Ge5Si (C2/m), (110) facet, H-capped slab of thickness 7.6 Å by DFT (LDA) (remark: doubtful: the k-points may have missed a band edge, or a crossing of bands) -> CBM depth below vacuum 3.23 eV
Sn3GeSi8 (P3m1) by DFT-r2SCAN -> a-axis lattice constant 4.057 Å, cell parameter along the c axis 19.97 Å